crystal & system & functional & remark & height of the middle anion above the metals' mean at s = 1.87 Å [Å] \\
\hline
an α-In2Se3-type monolayer of Ga2O3 & uniform polarization reversal at fixed lattice, starting with the fourfold metal below and sixfold above, s is the path length over all atoms & r²SCAN+rVV10 & not checked against measurements & 0.00 \\